DFT results

[r2SCAN+SOC] tetragonal Al2 Rh1 V5 [#115]: theoretical band gap Eg = 0.00 eV
[DFT-LDA] hexagonal Te1 Ti3 [#194]: formation energy = -0.36 eV atom⁻¹
[HSE06 hybrid DFT] antifluorite magnesium stannide: theoretical band gap Eg = 0.18 eV [lab value: band gap = 0.21 eV (antifluorite, 298 K)]
[rVV10] HfZr2S2Se2Te2 [Cm] (remark: without LO-TO splitting): highest-frequency Γ mode without LO–TO splitting = 302 1/cm